First-principles data

Q: What does r²SCAN give for the (100) surface of PbLu2S4 (Pnma)?
A: The surface energy is 0.46 J/m2.

Q: What does r²SCAN give for the LiAlGeS₄ (211) surface (I4̄) (remark: may be polar)?
A: The surface energy is 0.70 J/m2.